Computed values

Q: What does r²SCAN give for ordered CdSe$_{0.5}$S$_{0.5}$ (No. 26)?
A: The net magnetic moment μ is 0.00 μB per atom.